Simulation summary

Zn(10-10) on an YScO<sub>3</sub>(110) substrate / r2SCAN+rVV10 / shortest nearest-neighbor distance across the interface 1.98 Å / dipole potential step across the interface 2.04 eV